Simulation summary

We ran hybrid DFT (HSE06) on BaGa2B2O7 (R32) and found that its calculated electronic band gap is 5.71 eV.
When 1T-PtS2 (#164) ([1-100]–[0001] shear strain: +1.12%) is calculated with r2SCAN+D3(BJ), the calculated electronic band gap is 0.73 eV. In experiments on unstrained PtS2 (P-3m1), the band gap is 0.95 eV (layer-type structure).
When Cs2TaOI4Br (#107) is calculated with r2SCAN+D3(BJ)-ATM, the calculated electronic band gap is 1.46 eV.
When Hf3MoC4 (Cmmm) is calculated with hybrid DFT (HSE06), the calculated electronic band gap is 0.00 eV.
When CuAl2-type Zr2Ni is calculated with HSE12s, the calculated electronic band gap is 0.00 eV. As measured, it has a band gap of 0 eV (a metal, no gap).
We ran N12-SX on the Sr-Pt-Ag compound SrPt4Ag (#216) and found that its calculated electronic band gap is 0.00 eV.
When SnGeSi2O8 (#65) is calculated with HSEsol, the calculated electronic band gap is 4.57 eV.
We ran OFR2 on niobium vanadium nitride (NbVN2) (#44) (uniaxial strain ∥ [001]: +1.2%) and found that its calculated electronic band gap is 0.00 eV.
When HfTaMo2 (Fm-3m) is calculated with hybrid DFT (HSE06), the calculated electronic band gap is 0.00 eV.
When Ba2InO3Br (#129) ((001) biaxial strain, ε = +1%) is calculated with SOGGA11-X, the calculated electronic band gap is 5.20 eV.
We ran hybrid DFT (HSE06) on cesium lithium bismuth antimonide (Cs2Li4BiSb) (#25) and found that its calculated electronic band gap is 1.10 eV.
We ran hybrid DFT (HSE06) on Pd2GeSb (#26) and found that its calculated electronic band gap is 0.00 eV.
We ran hybrid DFT (HSE06) on molybdenum gold carbide (Mo2AuC) (#194) and found that its calculated electronic band gap is 0.00 eV.
We ran DFT (r2SCAN) on zirconium titanium nitride (Zr2TiN) (#71) and found that its calculated electronic band gap is 0.00 eV.
When Ca4SeTe3 (#65) (uniaxial strain ∥ [010]: -3%) is calculated with HSE12s, the calculated electronic band gap is 2.26 eV.
We ran SG4 on Na2HgTe2 (P21/m) (on the lattice of In2HgTe2) and found that its calculated electronic band gap is 0.00 eV.